First-principles data

compound; symmetry; case; method; remark; result
CsHS(101) surface; I4/m; 18.0-Å-thick slab; HSE06; -; specific surface energy 0.15 J/m^2
ordered ScAs0.5Sb0.5(110) surface; P4/mmm; 8.4-Å-thick slab; HISS+SOC; doubtful; EA 4.06 eV
SrWO4; C2/c; Sc substituting for Sr, 1 in 4; MS-B86bl; -; "M_tot per cell 0.965 μ_B; largest on-site spin moment 0.535 μ_B"
cobalt palladium nickel telluride Co2PdNiTe6; R3; point defect V_Te⁰ (site 2 of 2), periodic cell with 30 atoms; PBEsol; -; density of states within about 0.4 eV of the Fermi energy 0.726 states/eV per atom
In4P3Sb; R3m; neutral P vacancy (site 3 of 3), 32-atom cell; r2SCAN; -; computed E_gap (HOMO-LUMO) 0.000 eV
YAu4Zn3; R-3m; Zr substituting for Y, 1 in 4; LDA; -; density of states within about 0.4 eV of the Fermi energy 0.377 states/eV per atom
platinum nickel silicide Pt6Ni5Si; Cmmm; -; PBEsol; -; "longitudinal sound speed in the polycrystalline material 4.799 km/s; transverse wave speed cT in a polycrystalline solid 2.363 km/s; Debye temperature from elastic wave velocities 336.9 K"
InGa2AlPN3; Cm; -; HSE06; -; computed band gap 0.63 eV
Al5As3PSb; Cm; -; MACE-MPA-0 (machine-learned potential); -; bulk elastic modulus 78 GPa
Ba3TaNbCrO9; P3m1; -; PBEsol+DMFT; -; "largest paramagnetic-state d-shell local moment at long times 2.820 μ_B; largest instantaneous d-electron local moment 2.973 μ_B"
D019 MoCo3; -; point defect Ir_Mo, 1 out of 6; LDA; -; "density of states within about 0.4 eV of the Fermi energy 1.193 states/eV per atom; DOS spin polarization near EF 1.30 %; M_tot per cell 6.213 μ_B; largest on-site spin moment 0.416 μ_B"
Rh-Cu-Zn compound Rh2Cu2Zn3; R-3m; (0001) face, 18.1-Å-thick slab; LDA; -; computed band gap 0.00 eV